Simulation summary

Calculations on B on Al's site next to Y on Al's site in wurtzite AlN (P63mc) (charge -1, spin 1/2, about Cs symmetry, nucleus: N with 4 Al at 1.85 to 1.89 Å, 2.98 Å from the atom with the most spin) with PBEsol on HSE06 geometries yield an isotropic ¹⁴N hyperfine coupling a of 20.6 MHz, an axial ¹⁴N hyperfine coupling b (A∥ = a + 2b) of 1.68 MHz, a quadrupole coupling eQVzz/h of ¹⁴N of -0.21 MHz and a net spin on the atom (in its Voronoi cell) of 0.045 electrons.